| crystal | space group | system | experiment | functional | remark | bulk elastic modulus [GPa] |
|---|---|---|---|---|---|---|
| GeSn5N8 | F-43m | - | - | PET-OMAD-S (machine-learned potential) | - | 180 |
| ordered Ga0.75In0.25Sb | R3m, rhombohedral | - | - | MACE-MPA-0 (machine-learned potential) | - | 46 |
| Y3Sc2GaN6 | Cm, monoclinic | - | - | PET-MAD-S 1.6 (machine-learned potential) | - | 160 |
| Cd2Co3Ni3C2 | P-4m2, tetragonal | - | - | PET-OMat-S (machine-learned potential) | - | 192 |
| AlGa4As5 | I-4 | - | - | PET-OMat-S+D3(BJ) (machine-learned potential) | - | 68 |
| FePdNi2 | R3m, rhombohedral | - | - | EAM (force field) | - | 147 |
| ReSTe | P63mc, hexagonal | - | - | r²SCAN+D3(BJ)-ATM+SOC | - | 40 |
| antifluorite magnesium plumbide | - | - | bulk modulus = 38.6 GPa | GGA-PBE | - | 33 |
| Mg2CdZn3O6 | Cm, monoclinic | - | - | MACE-MPA-0 (machine-learned potential) | - | 111 |
| rock-salt NaCl | Fm-3m | on the lattice of AgCl | unstrained NaCl (halite, Fm-3m): bulk modulus = 25.2 GPa | MACE-MPA-0 (machine-learned potential) | - | 25 |
| wurtzite GaAs | P63mc | - | GaAs (F-43m): bulk modulus = 75.4 GPa (298 K, adiabatic) | GFN1-xTB (tight binding) | - | 54 |
| ordered In0.5Ga0.5As0.5P0.5 | Pmm2, orthorhombic | - | - | PET-OMAD-S (machine-learned potential) | - | 64 |
| rock salt hafnium mononitride | Fm-3m, cubic | - | bulk modulus = 306 GPa (rock salt) | r²SCAN | - | 291 |
| Sc2GaAlO6 | R3 | - | - | MACE-MPA-0 (machine-learned potential) | - | 187 |
| ordered Na0.5Li0.5ScTe2 | P4/mmm, tetragonal | - | - | PET-OMAD-S (machine-learned potential) | - | 50 |
| Ag3FBr2 | P-3m1, trigonal | - | - | RPBE | - | 32 |
| wurtzite indium(III) antimonide | - | - | InSb (F-43m): bulk modulus = 46.9 GPa (298 K, adiabatic) | GGA-PBE | - | 36 |
| La2Ru3Fe3Si4 | P2/m, monoclinic | - | - | GGA-PBEsol | - | 168 |
| Hf3NbN4 | R-3m, rhombohedral | - | - | PET-OMAD-S (machine-learned potential) | - | 253 |
| PbCu2S2 | I4/mmm, tetragonal | - | - | PET-OMat-S (machine-learned potential) | - | 68 |
| beta-silicon carbide | - | - | bulk modulus = 220 GPa (β) | SevenNet-0 (machine-learned potential) | - | 206 |
| ordered CdS0.5Se0.25Te0.25 | P3m1, trigonal | - | - | Stillinger-Weber (force field) | - | 53 |
| cubic calcium titanium oxide | - | - | CaTiO3 (Pnma): bulk modulus = 176 GPa | LDA | - | 205 |
| Ba2TiRuO6 | P4/mmm, tetragonal | - | - | LDA | - | 204 |
| La4Ga2N5 | C2/m | - | - | PET-OMat-S (machine-learned potential) | - | 90 |
| TaAl3 (tantalum trialuminide) | I4/mmm, tetragonal | in the VAl3 lattice | - | GGA-PBE | - | 179 |
| MoRu2Al | Fm-3m | on the lattice of MoCo2Al | - | PET-OMat-S (machine-learned potential) | - | 404 |
| ordered MgS0.25Te0.75 | P-4m2, tetragonal | - | - | GGA-PBE | - | 38 |
| BaSnTi2O6 | I4mm, tetragonal | - | - | MACE-MPA-0+D3(BJ) (machine-learned potential) | doubtful: it relaxed to a cell whose proportions differ from the given one's by over 8% | 52 |
| GaP (gallium(III) phosphide) | F-43m, cubic | in the GaAs lattice | unstrained GaP (F-43m): bulk modulus = 88.3 GPa | MACE-MPA-0 (machine-learned potential) | - | 42 |
| ordered Sn0.5Ge0.5Si2N4 | Pm, monoclinic | - | - | PET-OMAD-S (machine-learned potential) | - | 170 |
| Mn6IrAu | P-6m2, hexagonal | - | - | MACE-MPA-0 (machine-learned potential) | - | 42 |